First-principles data

Within RPBE, a gallium dangling bond back-bonded to three nitrogen atoms near the interface of SiO2 on polar GaN faces (0.7 Å into the GaN from interface 1, the Ga face, (0001), of GaN against SiO2, total charge 0, reaction: among the atoms of Ga-Cl + H2O, a step that breaks Ga-O, Ga-O and Ga-Cl and forms Ga-Cl, Ga-O and Ga-O) (remark: one path at one site in one model; a more direct path may be much lower; not checked against measurements) is found to have a forward activation energy of 1.24 eV and a reverse activation energy of 1.52 eV.
Within r2SCAN+rVV10, a germanium dangling bond back-bonded to three germanium atoms near the interface of Al2O3 with Ge(001) (0.6 Å into the Ge from interface 2, the lower (001) face of Ge against Al2O3, total charge 0, reaction: among the atoms of Ge• + HCl, a step that breaks O-Al, Al-Cl, O-H and Al-Cl and forms Ge-Cl, Ge-H and Al-O) (remark: one path at one site in one model; a more direct path may be much lower; more than one step, with one saddle converged; not checked against measurements) is found to have a forward activation energy of 2.84 eV and a reverse activation energy of 0.80 eV.
a missing oxygen atom near the interface of o-HfO2(100) on a-SiO2 (5.8 Å into the orthorhombic HfO2 from interface 1, total charge 0, reaction: among the atoms of the O vacancy + H2, a step that breaks Hf-H and forms Hf-H and Hf-H) was studied in r2SCAN+rVV10 (remark: one path at one site in one model; a more direct path may be much lower; the start was held apart, and is no minimum; a doubtful saddle; no saddle lies above both ends; not checked against measurements), where its forward activation energy equals 0.00 eV.
Within HSE06, a Si dangling bond (backed by two O and one Si) near the interface of SiO2 on Si(001) (model 2) (0.9 Å into the amorphous SiO2 from interface 1, total charge 0, reaction: Si-F + H2O → Si-OH + HF) (remark: one path at one site in one model; not checked against measurements) is found to have a forward activation energy of 1.42 eV.
A Si dangling bond (backed by two Si and one Ge, a centre of the Pb family) near the interface of SiO2 on Si0.5Ge0.5(001) pseudomorphic to Si (0.9 Å into the Si0.5Ge0.5 from interface 1, total charge 0, reaction: Si-H + HF → Si-F + H2) was studied in r²SCAN (remark: one path at one site in one model; not checked against measurements), where its forward activation energy equals 1.52 eV.
Within RPBE, a Ge dangling bond bonded to two Si atoms and one Ge atom near the interface between SiO2 and fully relaxed Si0.25Ge0.75(001) (1.4 Å into the Si0.25Ge0.75 from interface 1, total charge 0, reaction: Ge• + HCl → Ge-Cl + H) (remark: one path at one site in one model; the released atom ends up bonded, not free; not checked against measurements) is found to have a forward activation energy of 0.67 eV, a reverse activation energy of 0.94 eV and a reaction energy of -0.28 eV.
Within HISS, an As DB (backed by 2 Ga) near the Al2O3/GaAs(001) interface (As-terminated GaAs) (0.7 Å into the GaAs from interface 1, the upper As-terminated (001) face of GaAs against Al2O3, total charge 0, reaction: among the atoms of As-H + H2O, a step that breaks As-H and O-H and forms As-As, Al-O and H-H) (remark: one path at one site in one model; a more direct path may be much lower; not checked against measurements) is found to have a forward activation energy of 0.56 eV and a reverse activation energy of 1.15 eV.
an As dangling bond (backed by one As, one Ga and one In) near the interface of Al2O3 on As-terminated In0.5Ga0.5As(001) (1.4 Å into the In0.5Ga0.5As from interface 2, the lower As-terminated (001) face of In0.5Ga0.5As against Al2O3, total charge 0, reaction: among the atoms of As-H + HCl, a step that breaks As-H, As-H and Ga-As and forms As-As and H-H) was studied in r²SCAN (remark: one path at one site in one model; a more direct path may be much lower; not checked against measurements), where its forward activation energy equals 1.73 eV and its reverse activation energy equals 0.74 eV.
Within HISS, an S vacancy near the interface of amorphous HfO2 on monolayer MoS2 (1.5 Å into the monolayer MoS2 from interface 2, total charge 0, reaction: the S vacancy + H2 → 2 H on its cations) (remark: one path at one site in one model; a lower spin state wasn't relaxed; not checked against measurements) is found to have a forward activation energy of 0.46 eV and a reverse activation energy of 0.93 eV.
Within HSE06, an N vacancy near the interface of Si3N4 on the polar faces of Al0.25Ga0.75N (5.3 Å into the amorphous Si3N4 from interface 2, the N face, (000-1), of Al0.25Ga0.75N against Si3N4, total charge +2, reaction: H in the N vacancy → the vacancy + H on a nearby anion) (remark: one path at one site in one model; a route with other bond changes is lower; not checked against measurements) is found to have a forward activation energy of 1.77 eV.
Within RPBE, normal Si-O bond near the interface of a-La2O3 on a-SiO2 (2.7 Å into the amorphous SiO2 from interface 1, total charge 0, reaction: Si-O + NH3 → Si-NH2 + H-O) (remark: one path at one site in one model; not checked against measurements) is found to have a forward activation energy of 2.59 eV, a reverse activation energy of 2.79 eV and a reaction energy of -0.19 eV.
a near-interfacial O vacancy in the Al2O3/InP(001) heterostructure (In-terminated substrate) (0.1 Å into the amorphous Al2O3 from interface 1, the upper cation-terminated (001) face of InP against Al2O3, total charge +2, reaction: H in the O vacancy + H on a nearby anion → the vacancy + H2) was studied in r²SCAN (remark: one path at one site in one model; the reactants have a lower arrangement; not checked against measurements), where its forward activation energy equals 2.36 eV and its reaction energy equals 1.51 eV.